First-principles data

According to r2SCAN+rVV10, Cs2LiScCl6 (space group R-3m) has a specific heat at constant volume at 298 K of 0.445 J/(g K).

According to r²SCAN, F2 K2 O5 P2 (space group C2/c) has a specific heat at constant volume at 298 K of 0.751 J/(g K).

According to r²SCAN, half-Heusler ErNiSb (space group F-43m) has a specific heat at constant volume at 298 K of 0.206 J/(g K).

According to r²SCAN, calcite-type cadmium carbonate has a specific heat at constant volume at 298 K of 0.464 J/(g K).

According to r²SCAN, B2 Mg1 O6 Sr2 (space group C2/m) has a specific heat at constant volume at 298 K of 0.584 J/(g K).

At the r2SCAN+rVV10 level, Sc2TeS2 (space group Immm) shows a specific heat at constant volume at 298 K of 0.406 J/(g K).

At the r2SCAN+rVV10 level, AgAuCl4 (space group C2/c) shows a specific heat at constant volume at 298 K of 0.314 J/(g K).

At the r²SCAN level, Bi2 O5 Sr2 (space group P2_1/m) shows a specific heat at constant volume at 298 K of 0.285 J/(g K).

According to r2SCAN+rVV10, K1 Mg1 Sb1 (space group P4/nmm) has a specific heat at constant volume at 298 K of 0.387 J/(g K).

According to r2SCAN+rVV10, rhombohedral antimony triiodide has a specific heat at constant volume at 298 K of 0.196 J/(g K).

According to r²SCAN, ZrCuSiAs-type LaMnAsO (space group P4/nmm) has a specific heat at constant volume at 298 K of 0.317 J/(g K).

According to r²SCAN, Mg2NF (space group I41/amd) has a specific heat at constant volume at 298 K of 0.948 J/(g K).